Computed values

r2SCAN predicts that BaCo2Si2 (space group P21/c, #14) has a bulk modulus of 101 GPa. r2SCAN predicts that W3ReC4 (space group P-6m2) has a bulk modulus of 414 GPa. r2SCAN gives GeRhTa (space group Pnma, #62) a bulk modulus of 236 GPa. r2SCAN gives K2ZnZrSe3S (space group Pm) a bulk modulus of 39 GPa.